First-principles data

interstitial H near the a-ZrO2/a-Al2O3 interface, 2.7 Å inside a-Al2O3 from interface 1, coordinated by 1 O (q = +1) or 1 Al (q = -1) | TASK (remark: one site in one model; a metastable level in HSE06; the same calculation in HSE06 missed its lab check) | 0/-1 CTL referenced to the VBM of amorphous ZrO2 1.91 eV